magnesium selenide (MgSe) (space group P42/mnm)
functional: r2SCAN+rVV10 shifted to the HSE06 gap
refractive index n (λ → ∞): 2.05
ion-clamped dielectric constant: 4.20
index of refraction at 589 nm: 2.13
birefringence Δn at long wavelengths: 0.001
birefringence Δn at 589 nm: 0.002
Abbe no.: 19
expt.: MgSe (phase not stated): refractive index 2.44 (at 589 nm); MgSe (rock-salt, Fm-3m): electronic permittivity 5.95

C15H13ClN2O2 (space group P-1)
functional: r2SCAN+rVV10 shifted to the HSE06 gap
refractive index n (λ → ∞): 1.85
ion-clamped dielectric constant: 3.42
index of refraction at 589 nm: 1.93
birefringence Δn at long wavelengths: 0.370
birefringence Δn at 589 nm: 0.488
Abbe no.: 11

diiodine pentoxide (I2O5) (space group P21/c)
functional: r2SCAN shifted to the HSE06 gap
refractive index n (λ → ∞): 2.15
ion-clamped dielectric constant: 4.61
index of refraction at 589 nm: 2.23
birefringence Δn at long wavelengths: 0.222
birefringence Δn at 589 nm: 0.265
Abbe no.: 17

CsTiSbO4 (space group P21/m)
functional: r2SCAN+rVV10 shifted to the HSE06 gap
refractive index n (λ → ∞): 1.93
ion-clamped dielectric constant: 3.74
index of refraction at 589 nm: 1.99
birefringence Δn at long wavelengths: 0.098
birefringence Δn at 589 nm: 0.113
Abbe no.: 23

RuCs2Cl5F (space group I4mm)
functional: r2SCAN+rVV10 shifted to the HSE06 gap
refractive index n (λ → ∞): 1.83
ion-clamped dielectric constant: 3.34
index of refraction at 589 nm: 1.89
birefringence Δn at long wavelengths: 0.033
birefringence Δn at 589 nm: 0.033
photon energy hν at the 1 per micron onset of direct absorption: 3.29 eV

InPb2Br5 (space group P21/c)
functional: r2SCAN shifted to the HSE06 gap + spin-orbit coupling
refractive index n (λ → ∞): 2.46
ion-clamped dielectric constant: 6.06
index of refraction at 589 nm: 2.69
birefringence Δn at long wavelengths: 0.055
birefringence Δn at 589 nm: 0.085
photon energy hν at the 1 per micron onset of direct absorption: 2.68 eV

SnPdF6 (space group P-31c)
functional: r2SCAN shifted to the HSE06 gap
refractive index n (λ → ∞): 1.57
ion-clamped dielectric constant: 2.46
index of refraction at 589 nm: 1.59
birefringence Δn at long wavelengths: 0.027
birefringence Δn at 589 nm: 0.033
Abbe no.: 42

Sc4N2S3 (space group C2/m)
functional: r2SCAN shifted to the HSE06 gap
refractive index n (λ → ∞): 2.56
ion-clamped dielectric constant: 6.53
index of refraction at 589 nm: 2.73
birefringence Δn at long wavelengths: 0.051
birefringence Δn at 589 nm: 0.071
photon energy hν at the 1 per micron onset of direct absorption: 3.04 eV

GeH2SI2 (space group Cmc21)
functional: r2SCAN+rVV10 shifted to the HSE06 gap
refractive index n (λ → ∞): 2.33
ion-clamped dielectric constant: 5.42
index of refraction at 589 nm: 2.79
birefringence Δn at long wavelengths: 0.095
birefringence Δn at 589 nm: 0.810
photon energy hν at the 1 per micron onset of direct absorption: 2.18 eV

K2IF5 (space group P-1)
functional: r2SCAN shifted to the HSE06 gap
refractive index n (λ → ∞): 1.55
ion-clamped dielectric constant: 2.40
index of refraction at 589 nm: 1.57
birefringence Δn at long wavelengths: 0.201
birefringence Δn at 589 nm: 0.213
Abbe no.: 35

CuSrLiO2 (space group P2/c)
functional: r2SCAN shifted to the HSE06 gap
refractive index n (λ → ∞): 2.03
ion-clamped dielectric constant: 4.11
index of refraction at 589 nm: 2.10
birefringence Δn at long wavelengths: 0.114
birefringence Δn at 589 nm: 0.156
Abbe no.: 18

orthorhombic CsPbBr3 (space group Pnma)
functional: r2SCAN+rVV10 shifted to the HSE06 gap
refractive index n (λ → ∞): 2.04
ion-clamped dielectric constant: 4.18
index of refraction at 589 nm: 2.18
birefringence Δn at long wavelengths: 0.045
birefringence Δn at 589 nm: 0.066
photon energy hν at the 1 per micron onset of direct absorption: 2.72 eV

ScCuNa2F7 (space group Pnma)
functional: r2SCAN shifted to the HSE06 gap
refractive index n (λ → ∞): 1.43
ion-clamped dielectric constant: 2.04
index of refraction at 589 nm: 1.44
birefringence Δn at long wavelengths: 0.020
birefringence Δn at 589 nm: 0.023
Abbe no.: 75

KGaPo2 (space group I4/mcm)
functional: r2SCAN+rVV10 shifted to the HSE06 gap
refractive index n (λ → ∞): 2.99
ion-clamped dielectric constant: 8.96
index of refraction at 589 nm: 4.05
birefringence Δn at long wavelengths: 0.386
birefringence Δn at 589 nm: 0.432
photon energy hν at the 1 per micron onset of direct absorption: 1.85 eV

Rb3Nd2AcS6 (space group C2/m)
functional: r2SCAN+rVV10 shifted to the HSE06 gap
refractive index n (λ → ∞): 2.12
ion-clamped dielectric constant: 4.51
index of refraction at 589 nm: 2.22
birefringence Δn at long wavelengths: 0.096
birefringence Δn at 589 nm: 0.120
Abbe no.: 15

ZrI2Cl (space group Amm2)
functional: r2SCAN+rVV10 shifted to the HSE06 gap
refractive index n (λ → ∞): 2.87
ion-clamped dielectric constant: 8.24
birefringence Δn at long wavelengths: 1.760
birefringence Δn at 589 nm: 1.527
photon energy hν at the 1 per micron onset of direct absorption: 0.95 eV
calculated offset of the absorption onset above the band gap: 0.20 eV

C20H14O4 (space group P-1)
functional: r2SCAN+rVV10 shifted to the HSE06 gap
refractive index n (λ → ∞): 1.91
ion-clamped dielectric constant: 3.66
index of refraction at 589 nm: 2.02
birefringence Δn at long wavelengths: 0.507
birefringence Δn at 589 nm: 0.640
Abbe no.: 9.1

FrK2CrO4 (space group I-42m)
functional: r2SCAN+U shifted to the HSE06 gap
refractive index n (λ → ∞): 1.74
ion-clamped dielectric constant: 3.04
index of refraction at 589 nm: 1.78
birefringence Δn at long wavelengths: 0.012
birefringence Δn at 589 nm: 0.013
photon energy hν at the 1 per micron onset of direct absorption: 2.53 eV

Al2SiTe (space group I-42d)
functional: r2SCAN+rVV10 shifted to the HSE06 gap
refractive index n (λ → ∞): 3.07
ion-clamped dielectric constant: 9.39
index of refraction at 589 nm: 3.50
birefringence Δn at long wavelengths: 0.021
birefringence Δn at 589 nm: 0.009
photon energy hν at the 1 per micron onset of direct absorption: 2.53 eV

WFeRa2O6 (space group I4/mmm)
functional: r2SCAN+U shifted to the HSE06 gap
refractive index n (λ → ∞): 2.21
ion-clamped dielectric constant: 4.89
index of refraction at 589 nm: 2.31
birefringence Δn at long wavelengths: 0.032
birefringence Δn at 589 nm: 0.055
photon energy hν at the 1 per micron onset of direct absorption: 2.99 eV

Ba2SrS3 (space group P-3m1)
functional: r2SCAN+rVV10 shifted to the HSE06 gap
refractive index n (λ → ∞): 2.10
ion-clamped dielectric constant: 4.39
index of refraction at 589 nm: 2.19
birefringence Δn at long wavelengths: 0.004
birefringence Δn at 589 nm: 0.005
Abbe no.: 15

Mo2VCsO8 (space group P-3m1)
functional: r2SCAN+U shifted to the HSE06 gap
refractive index n (λ → ∞): 1.88
ion-clamped dielectric constant: 3.55
index of refraction at 589 nm: 1.94
birefringence Δn at long wavelengths: 0.017
birefringence Δn at 589 nm: 0.036
photon energy hν at the 1 per micron onset of direct absorption: 2.93 eV

C12H15CuN3O5 (space group P-1)
functional: r2SCAN+rVV10 shifted to the HSE06 gap
refractive index n (λ → ∞): 1.58
ion-clamped dielectric constant: 2.49
index of refraction at 589 nm: 1.60
birefringence Δn at long wavelengths: 0.183
birefringence Δn at 589 nm: 0.191
Abbe no.: 45

Zn2GaV3O8 (space group R-3)
functional: r2SCAN+U shifted to the HSE06 gap
refractive index n (λ → ∞): 2.08
ion-clamped dielectric constant: 4.31
index of refraction at 589 nm: 2.16
birefringence Δn at long wavelengths: 0.097
birefringence Δn at 589 nm: 0.164
Abbe no.: 12